We ran PBEsol on Si: the Si(001) surface with 2 Sn and 2 H added, structure 906c4e and found that its ΔE vs. initial structure is -3.00 eV.